Calculated properties

HfMn4B2 (Cmmm) / r2SCAN / bulk modulus B: 156 GPa
Sc3NS2 (P-3m1) / r2SCAN / bulk modulus B: 130 GPa
CuAgZn5 (P4/mmm) / r2SCAN / bulk modulus B: 98 GPa
Ga5VTi4 (P4/mmm) / r2SCAN / bulk modulus B: 121 GPa